First-principles data

Within a hydrogen-like model (on r2SCAN's band mass), In on Cd's site in CuCd2GaS4 (space group I-42m) (remark: a hydrogen-like estimate) is found to have a dopant donor ionization energy E_C − E_D of 0.02 eV and a deepest defect transition level, from the nearer of the VBM and CBM of 0.02 eV.
An In dopant on a Cd site in LiCu4Cd10Ga5S20 (space group P2) was studied in a hydrogen-like model (on r2SCAN's band mass) (remark: a hydrogen-like estimate), where its dopant donor ionization energy E_C − E_D equals 0.03 eV and its deepest defect transition level, from the nearer of the VBM and CBM equals 0.03 eV.
An As dopant on a Si site in ordered Cd0.5Zn0.5SiP2 (space group I-4) was studied in r2SCAN, against HSE06's band edges, where its dopant donor ionization energy E_C − E_D equals 0.75 eV, its deepest defect transition level, from the nearer of the VBM and CBM equals 0.75 eV and its acceptor ionization energy ΔE_A from the valence band edge equals 1.82 eV.
A Mo dopant on a Nb site in Pb4Mg2Nb3SbO20 (space group Cm) was studied in a hydrogen-like model (on r2SCAN's band mass) (remark: a hydrogen-like estimate), where its dopant donor ionization energy E_C − E_D equals 0.01 eV and its deepest defect transition level, from the nearer of the VBM and CBM equals 0.01 eV.